Formula  Symmetry  System  Functional  Remark  Result
Cd-doped layered hexagonal ZnS (16.7% of cation sites, layers held flat)  -  stress-free, Zn40Cd8S48 SQS supercell, one configuration  PBEsol  the same calculation in HSE06 missed its lab check  calculated Eg (counting any defect levels) 1.3 eV
Co(0001): Zn(C2H5)(acac)* -> Zn(C2H5)* + acac*  -  acac: acetylacetonate  RPBE//rev-vdW-DF2  a bond is so stretched that an adsorbate may be little more than its pieces; the path may not begin at the reactant's pose; no saddle, as the path falls straight to the products; the reactant is unbound in this method, so this means little; the top lies below the separated reactants or products  energy of the highest point on the proposed path relative to the adsorbed reactant -0.04 eV
beta-Ga2O3  C2/m  N on O's site next to interstitial H, on the O site with 3 Ga neighbours at a mean 1.87 Å, net spin 0 μB at charge +2 and 1 μB at charge +1, in a metastable form at charge +1  HSE06  a lower electronic state was found; one charge is never the lowest (negative U); the pair isn't bound at some charges; the host also self-traps holes; such barriers missed their lab check, and real ones can be far lower  ΔEb for hole capture, q = +1 (classical, from potential energy curves along the configuration coordinate) 0.27 eV
diamond(100)(2×1) with each dimer atom capped by one H  -  etch step (*C)2(*CH)CH + H(g) → (*C)(*CH)CH2 + *C• (H• breaking the C-C back bond), 1.01 nm² slab cell  transition-state theory on RPBE//r2SCAN+rVV10  r2SCAN+rVV10 missed its lab check on barriers; semilocal DFT tends to lower or remove radicals' barriers  log10 of the rate of passing over the activation barrier in s⁻¹ per available site, gas reactant at 1 Torr, 25 °C -24.2; log10 of the rate of passing over the activation barrier in s⁻¹ per available site, gas reactant at 1 Torr, 250 °C -11.7; log10 of the rate of passing over the activation barrier in s⁻¹ per available site, gas reactant at 1 Torr, 600 °C -5.1